We ran r2SCAN+rVV10 on MoW2V2O14 (Pmmn) and found that its magnetic moment per atom is 0.00 Bohr magnetons per atom.

When the (110) face of Cd2MgGeTe4 (I-4) is calculated with DFT (r2SCAN), the surface energy per unit area is 0.22 J m⁻².

When Os6Ru45W4Ca (P-6m2) is calculated with DFT (r2SCAN), the B0 is 328 GPa.

We ran DFT (LDA) on Al2BeThYSi3 (P3m1) and found that its modulus of rigidity is 63 GPa and its Young's modulus of elasticity is 157 GPa.

When LiCaCd3InO6 (C2) is calculated with hybrid DFT (HSE06), the computed E_gap is 2.53 eV.

When AgTi3Te6 (P-31m) is calculated with DFT (r2SCAN), the volume is 27.6 Å^3/atom.

We ran DFT (r2SCAN) on La2BaGeS2 (P-3m1) and found that its theoretical density is 5.09 g/cm³, its energy relative to the most stable decomposition products is 35 meV/atom, its cohesive energy of the solid is 5.22 eV/atom and its electronic DOS g(EF) is 0.13 per eV per atom.

When Sr7ZrB6O18 (R-3) is calculated with DFT (r2SCAN), the modulus of rigidity is 38 GPa and the Young's modulus of elasticity is 89 GPa.

When Se8S (C2) is calculated with r2SCAN+rVV10, the ΔHf is 0.01 eV/atom.

When Pd6YEu (P4/mmm) is calculated with DFT (r2SCAN), the theoretical density is 10.41 g/cm³, the energy relative to the most stable decomposition products is 20 meV/atom, the cohesive energy of the solid is 4.59 eV/atom and the electronic DOS g(EF) is 0.85 per eV per atom.

When rhombohedral CaC6 is calculated with r2SCAN+rVV10, the ΔHf is -0.07 eV/atom.

When Ge16O (Cm) (without spin polarization) is calculated with DFT (r2SCAN), the volume is 22.2 Å^3/atom.

When Ni7BeSe15S (Cm) is calculated with DFT (r2SCAN), the magnetic moment per atom is 0.00 Bohr magnetons per atom.

We ran DFT (r2SCAN) on Al2GeO5 (C2/c) and found that its computed hydrostatic band-gap deformation potential (∂Eg/∂ ln V) is -11.44 eV, its hydrostatic pressure coefficient of Eg is 48.8 meV per GPa and its computed hydrostatic deformation potential of the lowest direct gap (dE_g^dir/dlnV) is -11.38 eV.

We ran r2SCAN+rVV10 on HoTlTe2 (R-3m) and found that its modulus of rigidity is 23 GPa and its Young's modulus of elasticity is 56 GPa.

When LaLi6Sb3 (R-3m) is calculated with DFT (r2SCAN), the computed E_gap is 0.52 eV.